Computed values

When a 2D sheet of PbO in P4/nmm, #129 (3 layers thick) is calculated with rVV10, the EA is 2.83 eV.